Calculated properties

formula & system & functional & remark & ionisation energy (from the bulk band edge, polarization's positive face) [eV] & ionisation energy (from the bulk band edge, polarization's negative face) [eV] \\
\hline
a free-standing (111) film of 5 cation layers cut from polar orthorhombic (Pca21) Hf0.5Zr0.5O2 & polar axis c, Hf and Zr in alternate planes, at -1.5% biaxial strain, with 1 × (OH⁻ added on the positive face and H⁺ added on the negative face) per 44 Å² cell & r2SCAN+rVV10 & the same calculation in HSE06 missed its lab check; sensitive to the arrangement of H; the k-mesh can miss a band edge & 6.95 & 6.54 \\